Simulation summary

Within r2SCAN+rVV10, the band of the Si-O stretch of OH bonded to Si (mixed with the bend of OH bonded to Si; motion of the slab's own bonds; the higher in wavenumber of 2 such; one mode per cell) at the reacting site before the step O-SiMe3* + SiH2Cl2 → O-SiH2Cl* + SiMe3Cl (earlier: SiMe3(NMe2) binds at O-H and loses NMe2 as HNMe2) on α-cristobalite SiO₂(101) slab bearing 4.9 single silanols (≡Si-OH) per square nanometer of surface (simulation cell of 1.6 nm²) (remark: not checked against measurements) is found to have an infrared intensity (per cell, field normal to the surface) of 2.4 km/mol.